NbIr2 (space group #141); r²SCAN; bulk modulus 309 GPa
trizinc diantimonide (space group #12); r²SCAN; bulk modulus 37 GPa